DFT results

| Formula | Symmetry | Theory | Result |
|---|---|---|---|
| akimotoite (MgSiO3) | R-3 | r2SCAN | m*_DOS (electrons) 0.41 mₑ; effective density of states in the conduction band at room temperature 6.5e+18 cm⁻³; CB1–CB2 separation 3.42 eV; effective mass of holes 4.1 mₑ; hole density-of-states effective mass 12 mₑ; valence band effective density of states N_v at room temperature 1.1e+21 cm⁻³ |
| monoclinic Bi4 In2 Ra3 | C2/m | r2SCAN+rVV10 | Bader volume averaged over Ra sites 35.8 Å³; Bader volume averaged over In sites 29.8 Å³; Bader volume averaged over Bi sites 49.7 Å³ |
| cubic N1 Ni2 Ta4 | Fd-3m | r2SCAN | volume-specific absorption cross-section σ_abs/V of a small sphere in H₂O (400–700 nm) 11 μm²/μm³; volume-specific absorption cross-section σ_abs/V of a small sphere in H₂O (700–1350 nm) 4.6 μm²/μm³ |
| hexagonal C2 In1 Sn1 V4 | P-6m2 | r2SCAN | stiffness coefficient c11 281 GPa; stiffness coefficient c12 85.6 GPa; stiffness coefficient c13 86.3 GPa; stiffness coefficient c33 245 GPa; stiffness coefficient c44 97.1 GPa |